Simulation summary

[DFT-PBEsol] Ge₃Si₁₁ (space group R3m) (remark: without LO-TO splitting): highest zone-center phonon = 494 cm⁻¹
[r2SCAN+D3(BJ)-ATM] Ti₂NbSe₆ (space group R3̄): density of states within about 0.2 eV of the Fermi level = 0.465 states/eV per atom
[DFT (r2SCAN)] Zr2Mg (space group I4/mmm): lowest optical phonon at the zone centre (negative if imaginary) = 133.9 cm⁻¹, resistivity from phonons at 300 K (in the basal plane) = 30.98 μΩ cm, resistivity from phonons at 300 K (along c) = 49.54 μΩ cm, electron-phonon coupling constant λ = 0.432, electrons' mean free path at 300 K = 6.669 nm
[r2SCAN+D3(BJ)] In2SeS (space group Cm), -2% uniaxial strain along [010]: mean transverse strain = 0.965 %
[rVV10] GeSe2 (space group P63mc), -4.5% biaxial strain in the (0001) plane: density of states within about 0.2 eV of the Fermi level = 0.377 states/eV per atom, energy relative to the unstrained cell = 28.80 meV/atom, mean in-plane stress, positive in tension = -5.067 GPa
[PET-MAD-S 1.6 (machine-learned potential)] InLiP (space group P3̄m1): formation energy = -0.57 eV per atom
[DFT (r2SCAN)] Cu₂AgAsTe₄ (space group Pmn2₁): lowest optical phonon at the zone centre (negative if imaginary) = 31.53 cm⁻¹
[MACE-MPA-0 (machine-learned potential)] LiAgPb2I6 (space group R3): formation energy = -0.80 eV per atom